Computed values

According to r²SCAN, platinum tin antimonide (Pt3Sn2Sb) in #63 has a compression modulus of 143 GPa. At the r²SCAN level, C10H6O4 in P21/c shows a r2SCAN Eg w/o SOC of 1.88 eV. According to r²SCAN, Cr5Rh6Zn in Immm has a formation enthalpy of -0.18 eV/atom. At the r²SCAN+rVV10 level, rubidium cerium selenide (RbCeSe2) in #166 shows a mean Bader charge on rubidium atoms of 0.79 e, a mean Bader charge on cerium atoms of 1.82 e and a mean Bader charge on selenium atoms of -1.30 e. At the r²SCAN level, cobalt tin germanide (Co2SnGe) in #14 shows a B/G of 2.23, a longitudinal sound velocity of 5.12 km s⁻¹, a transverse sound velocity of 2.71 km s⁻¹, a mean sound velocity vm of 3.03 km s⁻¹, a Debye temperature of 370 K and a κL,min of 0.98 W m-1 K-1. According to r²SCAN+SOC, thallium silver iodide (Tl2AgI3) in #148 has a SOC-induced valence-band spin splitting of 0.00 meV, a spin-splitting parameter α of the valence band of 0.00 eV Å, a SOC-induced conduction-band spin splitting of 0.00 meV and a conduction-band spin-splitting coefficient α of 0.00 eV Å. At the r²SCAN level, tau-boride Ti3Co20B6 shows an average volume of titanium atoms by Bader partitioning of 9.0 Å^3, an average volume of cobalt atoms by Bader partitioning of 10.7 Å^3 and an average volume of boron atoms by Bader partitioning of 7.6 Å^3. At the r²SCAN+rVV10 shifted to the HSE06 gap level, C16H16N2O2S in #2 shows a refractive index at 589 nm for light polarized at 43° to b of 1.59, a n (λ = 589 nm, E at 44° to c) of 2.04 and a refractive index at 589 nm in a direction 38° from the a axis of 2.12.